Calculated properties

We ran DFT-PBEsol on diffusion of the Si self-interstitial along the coincidence interface of tetragonal MoSi2(110) with β-Si3N4(0001) (coincidence-site match of 3:1 surface cells, θ = 29.9°, Si$_3$N$_4$ strain 3.1%, 2.8%) (remark: the same calculation in r2SCAN missed its lab check; an idealized interface; may depend on the cell's width) and found that its migration barrier along [$\bar{1}$11] is 1.76 eV, its in-plane hopping barrier perpendicular to [$\bar{1}$11] is 1.76 eV, its minimum migration barrier over directions, relative to the bulk value is 1.35 eV and its migration barrier in the easiest direction minus the bulk's, plus the segregation energy is -4.77 eV. When the gas-phase reaction Sc(NEtMe)3 → ScH(NEtMe)2 + MeN=CHMe is calculated with transition-state theory on ωB97M(2)//PBE0-D3(BJ) (remark: not checked against measurements; the saddle lies below the separated products), the log10(k∞/s⁻¹) at 200 °C is -0.5, the log10(k∞/s⁻¹) at 300 °C is 3.1 and the log10(k∞/s⁻¹) at 400 °C is 5.6. We ran DFT (r2SCAN) on Co at the Σ11 (332)[1$\bar{1}$0] symmetric tilt grain boundary of fcc Cu (one solute per 1.20 nm² of boundary area) (remark: this method missed its lab check) and found that its impurity segregation energy from substitutional solution in bulk copper, energetically most favourable site (negative if bound) is 0.00 eV. We ran DFT (r2SCAN) on a Ga atom (bonded to 4 O; 3.02 Å from the defect) at an O vacancy (charge +2; the missing O was bonded to 2 In and 1 Ga; nearest metals In at 2.0 Å, In at 2.4 Å, Ga at 2.6 Å, Ga at 3.0 Å and Ga at 3.4 Å) in amorphous multicomponent oxide with In, Ga and Zn cations in a mole ratio of 3:2:1 (remark: not checked against measurements; a learned potential made the glass; without the cell's charged background, about 0.2 eV higher per unit of positive charge; with the core hole its sign may differ) and found that its initial-state contribution to the Ga 1s binding energy shift from the average over Ga atoms in the defect-free film is -0.12 eV and its Ga 1s binding energy shift in the initial-state approximation, relative to the same atom without the defect is -0.09 eV. We ran PBE0-D3(BJ)//ωB97X-D3(BJ) on the gas-phase reaction MoCl5 + cyclo[OSiH2OSiH2OSiH2] → Mo(OSiH2OSiH2OSiH2Cl)Cl4 (second reactant: a molecular model of a siloxane ring of three Si; surface modeled: silica) (remark: not checked against measurements; the new group bends back onto the metal, which a surface may not allow; the bond is only partly broken in the product) and found that its enthalpy of reaction at 298 K is -47.9 kJ/mol. We ran optB88-vdW on rev-vdW-DF2 geometries on an ordered monolayer of the sulfonic acid C8H18O3S (R-SO3H → RSO3* + ½ H2, R = octyl) on bare Ru(0001) (3.97 molecules per nm², 1 per cell) (remark: this kind of calculation missed its lab check; such changes were mostly too negative; noisy by about 0.05 eV) and found that its work function shift ΔΦ on coating is -2.85 eV. When SiClF$_3$ adsorbed at the Si-terminated (011) face of MnP-structured RhSi, with axes b < a < c is calculated with optB88-vdW//rev-vdW-DF2 (remark: the same calculation in rev-vdW-DF2 missed its lab check on binding energies), the ΔG of adsorption at 200 °C and a pressure of 10 Pa, harmonic adsorbate model is 0.76 eV, the ΔG of adsorption at 300 °C and a pressure of 10 Pa, harmonic adsorbate model is 0.99 eV and the ΔG of adsorption at 400 °C and a pressure of 10 Pa, harmonic adsorbate model is 1.21 eV. We ran RPBE//r2SCAN+rVV10 on the etch step Br2(g) → Br (on 1 Al) + Br (on 1 O) (Br2 breaking its Br-Br bond) on α-Al$_2$O$_3$ (0001) surface without adsorbates (in-plane cell area of 1.37 nm²) (remark: not checked against measurements) and found that its energy barrier from the adsorbed reactants to the transition state is 0.62 eV, its ΔE‡ measured from the separated reactants is 0.34 eV and its reverse barrier (from the adsorbed state) is 0.47 eV. We ran DFT (r2SCAN) on an In atom (bonded to 6 O; 3.06 Å from the defect) at an O vacancy holding two H (charge 0; as two H on metals; the missing O was bonded to 2 In and 2 Zn; nearest metals Zn at 1.8 Å, In at 2.2 Å, In at 2.4 Å, Zn at 3.0 Å and Ga at 3.4 Å) in amorphous multicomponent oxide with In, Ga and Zn cations in a mole ratio of 1:1:2 (remark: such values missed their lab check, which had only other elements; a learned potential made the glass) and found that its C_Q(¹¹⁵In) is 333 MHz and its asymmetry η$_Q$ of the quadrupole coupling tensor is 0.34. When Li$_\text{i}$ in monoclinic Ga$_2$O$_3$ (charge state +1) is calculated with DFT (r2SCAN), the average partial charge from Bader analysis of 2 gallium atoms 3.1 Å away from the defect center is 2.00 e, the average partial charge from Bader analysis of 2 oxygen atoms 3.4 Å away from the defect center is -1.30 e and the average partial charge from Bader analysis of 2 oxygen atoms 3.7 Å away from the defect center is -1.30 e. We ran ωB97X-D3(BJ) on gaseous SiFBr2 (name: dibromofluorosilyl radical) and found that its interatomic distance d(Si-F) is 1.595 Å, its Si(center)–Br(ligand) distance is 2.201 Å, its θ_Br-Si-Br is 111 degrees and its angle Br-Si-F is 108 degrees. We ran r2SCAN on HSE06 geometries on Zn$_\text{In}$ in ZnGaInO$_4$ [#10] (Ga and Zn ordered in rows, charge 0, spin 1/2, on the In site with 6 O at a mean 2.19 Å, about C2h symmetry, nucleus: In with 6 O at 2.16 to 2.23 Å, 2.18 Å from the atom with the most spin, mean of 2 alike) (remark: the isotropic part lacks core polarization) and found that its ¹¹⁵In isotropic hyperfine constant is -51.8 MHz and its ¹¹⁵In dipolar hyperfine coupling T (A∥ = A$_{iso}$ + 2T) is 0.78 MHz.